DFT results

At the PBEsol level, rhombohedral HfPd4Al3 [R-3m, No. 166] (-1% (0001) biaxial strain) shows a calculated band-gap energy of 0.0 eV.
At the PBEsol level, triclinic RuCo3NiAg3 [P1, No. 1] (P1 configuration, 40% heteroatomic pairs) shows a unit-cell parameter a of 4.843 Å, a b lattice parameter of 5.232 Å, a unit-cell parameter c of 8.957 Å, a D_calc of 10.38 g cm⁻³ and a mean NN distance of 2.473 Å.
According to PET-OMat-S (machine-learned potential), TaNbW2C3 [R3m] has an E_f of -0.2 eV atom⁻¹.
According to PBEsol, orthorhombic Hf2SiNi4Ge4 [Immm, No. 71] has a V/N of 15 Å^3/atom.
According to CHGNet 0.3.0 (machine-learned potential), Co6AlGa [P4/mmm] (+1.5% biaxial strain in the (110) plane) (remark: doubtful: it relaxed to a cell whose proportions differ from the given one's by over 8%) has a V/N of 12 Å^3/atom.
According to LDA, ScAlSi2 [P-3m1] has a frequency of the lowest Γ-point optical mode (negative values denote imaginary frequencies) of 115.6 1/cm.
At the Stillinger-Weber (force field) level, hexagonal ordered Hg0.5Zn0.5S [P63mc, No. 186] shows a frequency of the lowest Γ-point optical mode (negative values denote imaginary frequencies) of 39.07 1/cm.
According to r2SCAN, orthorhombic UCo2Ni2Pb [Imm2, No. 44] (remark: doubtful) has a net spin moment of 0.3 μB per atom.
According to HSE06, rhombohedral Cs4RbCuSb2 [R-3m, No. 166] (-1% strain applied along the [1-100] axis) has an average electron effective mass of 0.20 m₀.
At the PBEsol level, rhombohedral In2CO [R-3m, No. 166] (-0.8% (0001) biaxial strain) shows a calculated band-gap energy of 0.0 eV.
At the PBEsol level, monoclinic HfZrTi2O8 [Cm, No. 8] (-2.4% biaxial (001) strain at constant perpendicular cell length) shows an average electron effective mass of 0.90 m₀.
At the MACE-MPA-0 (machine-learned potential) level, tetragonal Ba3ZnP2O [P4/mmm, No. 123] (under 1.5 GPa) shows a V/N of 30 Å^3/atom.
At the r2SCAN level, tetragonal Mg5PdIn2 [I4/mmm, No. 139] (-0.5% (001) biaxial strain) shows a V/N of 20 Å^3/atom.
At the PET-OMat-S (machine-learned potential) level, orthorhombic Mg3GeS2Se2 [Cmmm, No. 65] (remark: without LO-TO splitting) shows a top zone-centre optical mode of 296 1/cm.
According to HSE06+D3, rhombohedral HfOI2 [R3m, No. 160] (under 1 GPa) has a V/N of 23 Å^3/atom.
According to HSE12, cubic TaNiAgAl [F-43m, No. 216] has an incompressibility of 163 GPa.
According to HSE06, rhombohedral Ga4B3N7 [R3m, No. 160] has an incompressibility of 246 GPa.
At the LDA level, hexagonal WFe5 [P-62m, No. 189] (remark: doubtful) shows a DOS within ~0.2 eV of EF of 1.165 states/eV per atom.
According to HSE06, Zn2ScPN4 [I-4] has a calculated Eg^dir of 4.454 eV.
At the HSE06 level, D019 WCo3 [P63/mmc, No. 194] (+1.6% biaxial (10-10) strain at constant perpendicular cell length) shows a calculated band-gap energy of 0.0 eV.
According to PBEsol+DMFT, trigonal Ta3V2CN4 [P3m1, No. 156] has a largest long-lived d-shell local moment in the paramagnetic state of 0.209 Bohr magnetons, a maximum short-time (τ = 0) d-shell moment of 1.718 Bohr magnetons and a quasiparticle mass renormalization of 1.147.
According to PBEsol, monoclinic Sr3Zn6Al3SiGe2 [C2, No. 5] has a V/N of 19 Å^3/atom.
At the rMS-RPBEl level, In4N2PAs [Pmm2] (at 4.5 GPa) shows a calculated band-gap energy of 0.0 eV.
At the r2SCAN level, Lu3ScGe4 [Cm] (+2% biaxial strain in the (010) plane) shows a V/N of 21 Å^3/atom.
At the r2SCAN+rVV10 level, rhombohedral Sn2HfPbO6 [R3, No. 146] shows a calculated Eg^dir of 1.328 eV.
According to LAK, orthorhombic CoAl2SeO8 [Cmmm, No. 65] has a net spin moment of 0.1 μB per atom.
At the LDA level, monoclinic Ca2Zr3O8 [C2/m, No. 12] (remark: doubtful: it includes the strain energy of another functional's geometry) shows an E_f of -3.7 eV atom⁻¹.
According to HSE06, trigonal InAl3N2P2 [P3m1, No. 156] has a DOS within ~0.2 eV of EF of 0.056 states/eV per atom.
At the HSE06 level, CrB2 [R-3m] shows a DOS within ~0.2 eV of EF of 0.205 states/eV per atom.
According to r2SCAN+rVV10, orthorhombic bromine [Cmce, No. 64] (under 1 GPa) (remark: doubtful) has an average electron effective mass of 1.74 m₀.
According to LDA, NaLiLuSbS4 [P2/m] (remark: doubtful: it includes the strain energy of another functional's geometry) has an E_f of -1.4 eV atom⁻¹.
At the r2SCAN level, rhombohedral Ti5N4 [R-3m, No. 166] shows a D_calc of 5.190 g cm⁻³, a mean NN distance of 2.094 Å, a unit-cell parameter a of 3.001 Å, a unit-cell parameter c of 36.35 Å and an average Ti-site bond length (first coordination sphere) of 2.110 Å.